monolayer WSSe (S side down) on Pb(111)
functional: r²SCAN+rVV10
unrelaxed work of separation: 0.410 J/m²
spacing: 3.296 Å
work function of the contact: 3.862 eV
change of vacuum level on adding the sheet: -0.182 eV

monolayer tin disulfide contacted by nickel ditelluride
functional: r²SCAN+rVV10
unrelaxed work of separation: 0.272 J/m²
spacing: 3.351 Å
work function of the contact: 4.641 eV
change of vacuum level on adding the sheet: 0.576 eV

monolayer platinum diselenide contacted by PtTe
functional: r²SCAN+rVV10
unrelaxed work of separation: 0.346 J/m²
spacing: 3.279 Å
work function of the contact: 4.779 eV
change of vacuum level on adding the sheet: 0.226 eV

monolayer bismuth oxybromide contacted by cobalt(0001)
functional: r²SCAN+rVV10
unrelaxed work of separation: 0.461 J/m²
spacing: 2.713 Å
work function of the contact: 5.186 eV
change of vacuum level on adding the sheet: -0.808 eV

monolayer PtTe2 on Au(111)
functional: r²SCAN+rVV10
unrelaxed work of separation: 0.965 J/m²
spacing: 2.666 Å
work function of the contact: 5.201 eV
change of vacuum level on adding the sheet: -0.665 eV

monolayer MoSi<sub>2</sub>N<sub>4</sub> contacted by dicalcium nitride
functional: r²SCAN+rVV10
unrelaxed work of separation: 0.842 J/m²
spacing: 2.525 Å
work function of the contact: 3.656 eV
change of vacuum level on adding the sheet: -0.422 eV

monolayer tungsten disulfide contacted by thallium(0001)
functional: r²SCAN+rVV10
unrelaxed work of separation: 0.439 J/m²
spacing: 3.155 Å
work function of the contact: 3.527 eV
change of vacuum level on adding the sheet: 0.611 eV

monolayer tungsten diselenide contacted by bismuth(01-12)
functional: r²SCAN+rVV10
unrelaxed work of separation: 0.337 J/m²
spacing: 3.443 Å
work function of the contact: 4.076 eV
change of vacuum level on adding the sheet: 0.112 eV

monolayer ZrS2 on Y(10-10)
functional: r²SCAN+rVV10
unrelaxed work of separation: 2.991 J/m²
spacing: 1.616 Å
work function of the contact: 3.495 eV
change of vacuum level on adding the sheet: 1.819 eV

monolayer tungsten diselenide contacted by Ti<sub>2</sub>CCl<sub>2</sub>
functional: r²SCAN+rVV10
unrelaxed work of separation: 0.284 J/m²
spacing: 3.371 Å
work function of the contact: 4.620 eV
change of vacuum level on adding the sheet: 0.094 eV

monolayer MoSSe (S side down) contacted by cobalt disilicide (111)
functional: r²SCAN+rVV10
unrelaxed work of separation: 0.420 J/m²
spacing: 2.873 Å
work function of the contact: 5.274 eV
change of vacuum level on adding the sheet: -0.810 eV

monolayer GaS on VTe2
functional: r²SCAN+rVV10
unrelaxed work of separation: 0.276 J/m²
spacing: 3.418 Å
work function of the contact: 4.819 eV
change of vacuum level on adding the sheet: -0.069 eV